Compound & System & Functional & Lattice constant a [Å] & Density [g/cm³] & Mean distance to the nearest neighbour [Å] & Shortest distance from Te to its first shell of neighbours [Å] & Longest distance from Te to its first shell of neighbours [Å] & Change in volume [%] & expt. \\
\hline
CsCl-type SnTe & under 2 GPa pressure & r²SCAN & 3.829 & 7.285 & 3.316 & 3.316 & 3.316 & -4.094 & SnTe (Fm-3m) at ambient pressure: density = 6.478 g/cm³ \\